First-principles data

r2SCAN+D3(BJ) gives CuSn3O4 (space group I4mm) a magnetic moment of 0.1 μB/atom. DFT (PBEsol) gives the (10-10) face of MnNi5 (space group P-62m) (film thickness 7.4 Å) a magnetic moment of 1.1 μB/atom. DFT (PBEsol) gives the (110) face of Sc4CoNi3 (space group P4/mmm) (film thickness 11.0 Å) a magnetic moment of 0.0 μB/atom. HSE06 hybrid DFT gives the (110) face of TaNbCrFe (space group P4mm) (film thickness 6.5 Å) a magnetic moment of 0.8 μB/atom. DFT-LDA predicts that a free-standing 2D crystal of CoO8Cl2 (space group R-3) (1L nanosheet) has a magnetic moment of 0.3 μB/atom. r2SCAN+rVV10 predicts that Ti4CoPd (space group P4/mmm) has a magnetic moment of 0.1 μB/atom. DFT (PBEsol) gives Cs2RbCrF6 (space group Fm-3m) a magnetic moment of 0.3 μB/atom. HSE06 hybrid DFT predicts that a (100) film of FeGe2 (about 9 Å thick, with Pb for the outermost Ge) has a magnetic moment of 0.8 μB/atom.